Simulation summary

Calculations on AuK₂Br₄ (P4/mmm) with rSCAN yield a DOS within ~0.4 eV of E_F of 0.304 states/eV per atom. Calculations on substitutional W on the Ta site (WTa) (site 1 of 2) in RhTa (Pmma) (1 in every 12 substituted) with SOGGA yield a DOS within ~0.4 eV of E_F of 0.791 states/eV per atom. Calculations on AuAg₃La₄Si₄ (Imm2) with GGA-PBEsol yield a DOS within ~0.4 eV of E_F of 0.517 states/eV per atom and a largest normal-mode wavenumber at the simulation cell's Brillouin-zone center of 301.2 cm⁻¹. With vdW-DF, we obtain for CaMn4Al8 (Immm) (remark: not the ground state; doubtful) a DOS within ~0.4 eV of E_F of 0.739 states/eV per atom.